According to DFT (r2SCAN), Sr$_{2}$RuZnO$_{6}$ [I4/m] has a lattice constant a of 5.521 Å, a lattice constant c of 8.013 Å, a density of 5.951 g/cm³ and a mean distance to the nearest neighbour of 2.062 Å.
According to PET-OMat-S (machine-learned potential), Mo$_{2}$VRh [P4/mmm] has a shear modulus (Hill average) of 58.47 GPa, a Young's modulus (Hill average) of 161.9 GPa, an elastic constant C11 of 296.3 GPa, an elastic constant C12 of 195.1 GPa, an elastic constant C13 of 210.0 GPa and an elastic constant C33 of 281.7 GPa.
According to TPSS, Rb$_{2}$MgC$_{2}$O$_{6}$ [R$\bar{3}$m] has a formation energy of -1.9 eV per atom.
At the PET-MAD-S 1.6+D3(BJ) (machine-learned potential) level, Mg2In2Se5 [P-3m1] shows a volume of 25 Å³ per atom.
At the HISS level, Ta2Se [P4/nmm] (+3% biaxial strain in the (001) plane, other dimensions held) shows a density of states within about 0.2 eV of the Fermi level of 0.472 states/eV per atom.
According to LDA+SOC, CoPdSi [F-43m] has a calculated band gap of 0.0 eV.
According to DFT (r2SCAN), BaSrPd$_{2}$Si$_{2}$Ge$_{4}$ [Amm2] has a density of states within about 0.4 eV of the Fermi level of 0.339 states/eV per atom and an energy of mixing from BaPdSiGe2 and SrPdSiGe2 in the I4mm structure of 2.348 meV/atom.
According to optB88-vdW, KLiSnS$_{2}$ [C2/m] (remark: without LO-TO splitting) has a highest zone-center phonon of 451 cm⁻¹.
At the WC level, CsRb$_{3}$Se$_{2}$ [P$\bar{4}$m2] shows a formation energy of -1.1 eV per atom.
According to PET-OMAD-S (machine-learned potential), BaCuSb [P-6m2] has a bulk modulus of 46 GPa.
According to DFT (PBEsol), trigonal lithium thallium titanium fluoride LiTlTiF6 [P312, no. 149] (remark: without LO-TO splitting) has a highest zone-center phonon of 583 cm⁻¹.
According to DFT (PBEsol), Ta$_{2}$NbSi [Ama2] (+1% biaxial strain parallel to (010), zero out-of-plane strain) has a lowest optical phonon at the zone centre (negative if imaginary) of -39.76 cm⁻¹.
At the hybrid DFT (HSE06) level, Ce$_{2}$Ru$_{2}$Zn [Immm] shows a formation energy of -0.5 eV per atom.
According to hybrid DFT (HSE06), Ti$_{2}$CrN [R$\bar{3}$m] (remark: doubtful) has a lowest optical phonon at the zone centre (negative if imaginary) of 92.11 cm⁻¹.
According to DFT (r2SCAN), KMgTlF$_{4}$ [I4mm] has a lowest optical phonon at the zone centre (negative if imaginary) of 64.60 cm⁻¹, a mean electronic relative permittivity of 2.604, a long-wavelength refractive index (mean over directions) of 1.614 and a birefringence (extraordinary less ordinary index) of -0.059.
According to hybrid DFT (HSE06), InGaTe$_{2}$ [P4/mmm] (at 3 GPa) has a calculated band gap of 0.0 eV.
According to DFT (PBEsol), SrGaAlSe4 [P4/nbm] (remark: without LO-TO splitting) has a highest zone-center phonon of 394 cm⁻¹.
At the SCAN level, Cs4ZnSb2 [R-3m] shows a calculated band gap of 1.1 eV.
At the hybrid DFT (HSE06) level, ZrVSi2O7 [C2] (remark: doubtful: it includes the strain energy of another functional's geometry) shows a formation energy of -3.0 eV per atom.
According to r2SCAN+rVV10, Co$_{2}$NiAl$_{3}$ [C2/m] (under biaxial strain of -1.5% in the (001) plane) has a density of states within about 0.2 eV of the Fermi level of 0.393 states/eV per atom, an energy relative to the unstrained cell of 4.757 meV/atom and a mean in-plane stress, positive in tension of -4.412 GPa.
According to DFT (r2SCAN), Eu$_{2}$NiPdZn$_{2}$Al$_{4}$ [Amm2] has a formation energy of -0.5 eV per atom.
According to r2SCAN0, Al$_{2}$NP [Pmn2$_{1}$] (+3% biaxial strain parallel to (001), zero out-of-plane strain) has a calculated band gap of 1.9 eV.
At the hybrid DFT (HSE06) level, Ca$_{2}$CdNSb [P4/mmm] shows a volume of 22 Å³ per atom.
At the DFT (r2SCAN) level, IrGe [P2$_{1}$3] (remark: without LO-TO splitting) shows a highest zone-center phonon of 221 cm⁻¹.
At the DFT (PBEsol) level, Cs$_{3}$H$_{2}$F [Immm] shows a bulk modulus of 14 GPa.
According to DFT (r2SCAN), HfZr$_{2}$N$_{4}$ [Cm] (remark: doubtful) has a static dielectric constant of 48.
At the DFT (PBEsol) level, GaAl$_{3}$BP$_{5}$ [R3m] (lattice parameters set to GaAl$_{3}$BAs$_{5}$ values) shows a calculated band gap of 0.7 eV.
At the DFT (PBEsol) level, La3Fe2RuCo6 [C2/m] (remark: doubtful: it relaxed to a cell whose proportions differ from the given one's by over 8%) shows a bulk modulus of 110 GPa.
At the AM05 level, PdPtSb2 [P-3m1] shows a volume of 20 Å³ per atom.
According to MVS, KSrSb [P4/nmm] (lattice parameters set to KCaSb values) has a calculated band gap of 1.9 eV.
According to hybrid DFT (HSE06), ZnSnBi2 [I-42d] has a volume of 35 Å³ per atom.
At the PET-OMat-S (machine-learned potential) level, CrB-type ZrAl [Cmcm] shows a lowest optical phonon at the zone centre (negative if imaginary) of 117.7 cm⁻¹.